Simulation summary

MnSnSb2O8 (Cmmm) was studied in GGA-PBEsol (remark: not the ground state), where its volume equals 11.9 Å3/atom.